Calculated properties

In the lab, NiTi (phase not stated) shows a formation enthalpy of -67.8 kJ/mol, or -0.35135 eV/atom (298 K). PBEsol predicts that tetragonal NiTi (I4/mmm) has a formation energy of -0.4 eV/atom. r2SCAN predicts that a neutral Te-on-Pb antisite (next to 1 S, 3 Se and 2 Te) in Pb4SSe2Te (P2/m) (32-atom cell, from the pure elements) (remark: doubtful: the cells may differ in a second way, such as a distortion that only some of them made, so their differences needn't come from the stated change) has a formation energy of 1.9 eV. PBEsol predicts that CoI2O6 (P21) has a net magnetic moment of 0.3 μB/atom. r²SCAN+D3(BJ) predicts that Cl substituting for Se (3-fold site) in Bi10Se3 (R-3m) (1 in 12) has a substitution energy of -0.2 eV. r2SCAN gives the point defect Va_As⁰ (8-fold site) in orthorhombic BaSrZnAs2 (Cmc21) (vs. pure elements, 30 atoms/cell) a formation energy of 3.4 eV. r2SCAN gives cubic Pd3TlH (Pm-3m) (remark: doubtful: the average over energy may be far from the value at the Fermi level itself, and can even change the other way) a density of states within about 0.4 eV of the Fermi level of 0.123 states/eV per atom. HISS+SOC gives the (100) surface of Pb4SnSe5 (C2/m) (12.4 Å film) a calculated smallest direct gap of 1.044 eV. mBEEF predicts that a neutral Rh vacancy in SrMgRh4 (F-43m) (24-atom cell, from the pure elements) (remark: doubtful: it includes the strain energy of another functional's geometry) has a formation energy of 0.9 eV. r²SCAN+rVV10 gives a freestanding sheet of monoclinic W3Mo2S6Se4 (Cm) (thickness of 2 layers) an electron affinity of 4.0 eV. LDA gives the point defect Ca_Zr (6-fold site) in Zr3AlC2 MAX phase (P63/mmc) (on 1 of 18 sublattice sites) a density of states within about 0.4 eV of the Fermi level of 0.346 states/eV per atom. MACE-MPA-0 (machine-learned potential) gives the (100) surface of In2Te (C2/m) (12.9 Å film) (remark: doubtful) a surface energy of 0.3 J/m2. Experimentally, bulk SnS (Pnma) has a band gap of 1.09 eV (300 K, indirect). HSE06 gives the (010) face of orthorhombic SnS (P212121) (8.9 Å thin film) a calculated band gap of 1.6 eV. PBEsol gives NiCu5Al4 (P3m1) a density of states within about 0.4 eV of the Fermi level of 0.501 states/eV per atom, a shear modulus (Hill average) of 45.81 GPa, a Young's modulus (Hill average) of 122.1 GPa, an elastic constant C11 of 196.7 GPa, an elastic constant C12 of 101.6 GPa and an elastic constant C13 of 74.31 GPa. HSE06 gives the (010) face of orthorhombic Nb2CuSi2 (Immm) (12.9 Å thin film) a calculated band gap of 0.0 eV. r2SCAN predicts that monoclinic MoZr2N3 (P21/m) has a density of 7.759 g/cm³, a mean distance to the nearest neighbour of 2.194 Å, a lattice constant a of 5.558 Å, a lattice constant b of 3.172 Å, a lattice constant c of 7.780 Å and a β of the conventional cell of 90.61 °. HSE06 predicts that the (110) surface of Mn2FePdNi2 (P4mm) (5.8 Å film) has a calculated band gap of 0.0 eV. LDA gives a freestanding sheet of monoclinic ordered SnS1.5Se0.5 (Cm) (1 monolayer) (remark: doubtful) a mean electron effective mass of 0.35 m_e. r2SCAN gives the point defect Va_N⁰ (site 5 of 5) in monoclinic Ga6N5Sb (Pm) (vs. pure elements, 24 atoms/cell) (remark: doubtful) a formation energy of 2.1 eV. HSE06 predicts that orthorhombic Cu2GeSe3 has a density of states within about 0.4 eV of the Fermi level of 0.046 states/eV per atom. HSE06 predicts that MgGeSbAs (I212121) has a formation energy of -0.2 eV/atom. LDA predicts that the (001) face of triclinic RuP3 (P-1) (18.1 Å thin film) (remark: doubtful: it includes the strain energy of another functional's geometry) has a surface energy of 2.0 J/m2. HSE06 gives orthorhombic MgTa2Se4 (Pnnm) a calculated band gap of 0.8 eV. PBEsol gives the point defect Ru_V in L10 VRh (on 1 of 16 sublattice sites) a substitution energy of 0.2 eV. PBEsol gives orthorhombic RuAlGa (Fdd2) (remark: doubtful: two programs disagree under PBEsol) an energy of mixing from RuAl2 and RuGa2 in the Fddd structure of -9.636 meV/atom. r2SCAN predicts that the point defect As_Ge in tetragonal Fe4IrCoGe2 (P-4m2) (on 1 of 8 sublattice sites) (remark: doubtful) has a net spin moment of the cell of 45.34 μB. HSE06 gives the point defect Co_Ir in cubic IrSn2 (Fm-3m) (on 1 of 8 sublattice sites) a substitution energy of 1.6 eV. PET-OMat-S (machine-learned potential) predicts that the (010) face of monoclinic Mg2CdTe3 (Cc) (6.8 Å thin film) has a surface energy of 0.3 J/m2. PBEsol gives orthorhombic HfNb2WSi2 (Fmm2) a bulk modulus of 206 GPa. HSE06 predicts that the (101) face of tetragonal Sc5Co4Cu (P4/mmm) (12.0 Å thin film) has a work function of 3.2 eV. PET-OMat-S (machine-learned potential) predicts that the (100) face of monoclinic ordered Hf0.5Ti0.5N (C2/m) (9.3 Å thin film) has a surface energy of 2.4 J/m2. PBEsol gives the (001) face of monoclinic Fe2Pt2Ni5 (C2/m) (6.2 Å thin film) a net magnetic moment of 1.1 μB/atom. PET-OMat-S (machine-learned potential) predicts that the point defect Bi_Ge⁰ (site 1 of 2) in monoclinic Ge2BiSbSe5 (Cm) (vs. pure elements, 36 atoms/cell) has a formation energy of -0.1 eV.